a fit to the RPA's screening (on r²SCAN's bands) gives ordered CdTe0.5Se0.5 in P-4m2, tetragonal a screening parameter μ of 1.15 Å⁻¹.